{"compound": "orthorhombic MnTiO4", "space_group": "Cmmm", "method": "DFT (LDA)", "lattice parameter a [Å]": 6.281, "b [Å]": 6.333, "unit cell dimension c [Å]": 2.864, "mass density [g/cm^3]": 4.863, "average nearest-neighbor distance ⟨dNN⟩ [Å]": 1.876, "minimum first-shell distance around O [Å]": 1.865}